Calculated properties

## low-density a-InGaZnO<sub>4</sub> model with ρ = 4.75 g·cm⁻³, Ga atom (bonded to 4 O; 3.38 Å from the defect) at interstitial H (charge -1; as a hydroxyl; nearest metals Zn at 2.5 Å, In at 2.9 Å, Ga at 3.3 Å, Ga at 3.4 Å and Zn at 3.6 Å)
r2SCAN meta-GGA results
remark: not checked against measurements; a learned potential made the glass; it may ionize in a larger cell; metals trap two of the electrons, and in HSE06 such forms are almost never as stable as charge +1; without the cell's charged background, about 0.2 eV higher per unit of positive charge; with the core hole its sign may differ
initial-state gallium 1s core-electron binding energy minus its mean value in the film without defects: -0.05 eV
initial-state Ga 1s core-level binding energy shift relative to the same atom in the defect-free structure: -0.05 eV